Computed values

Calculations on a •N≡Ga3 dangling bond with an added F, near the interface of SiO2 on polar-face GaN (1.1 Å from the SiO2/N-face GaN(000-1) interface (interface 2), on the GaN side) with r²SCAN (remark: one site in one model; the site was built around H, so may be tight; a lower structure may be missing; not checked against measurements) yield a passivation reaction energy (negative if exothermic) exchanging atoms with F2 molecules (Fermi level at mid-gap of GaN) of -1.21 eV and a passivation reaction energy (negative if exothermic) from HF, releasing 1/2 H2 (Fermi level at mid-gap of GaN) of 1.60 eV. With HISS, we obtain for a Ga vacancy near the Al2O3/As-terminated In0.5Ga0.5As(001) interface (depth 5.4 Å in the In0.5Ga0.5As, upper As-terminated (001) face against Al2O3, interface 1) (remark: one site in one model; shallow levels aren't counted; the defect moves or rebonds away from this site) a stable charge with the Fermi level at the VBM of In0.5Ga0.5As of 3 e and a stable charge with the Fermi level at the CBM of In0.5Ga0.5As of -3 e. With PBE0-D3(BJ)//ωB97X-D3(BJ), we obtain for the gas-phase dissociative ionization e⁻ + PhNMe2 → Ph + NMe2⁺ (rearranged) + 2 e⁻ (parent molecule: N,N-dimethylaniline) a thermochemical threshold energy at 0 K of 9.80 eV. With HSE06, we obtain for the Si_Y–V_Y pair in cubic Y2O3 in Ia-3, No. 206 (charge -1, spin 1/2, on the Y site with 6 O at a mean 2.28 Å and the Y site with 6 O at a mean 2.28 Å, about C1 symmetry, nucleus: O with 4 Y at 2.21 to 2.33 Å, 2.78 Å from the atom with the most spin) (remark: this charge is never the stable one) a net p spin on the atom (in its PAW sphere) of 0.035 electrons.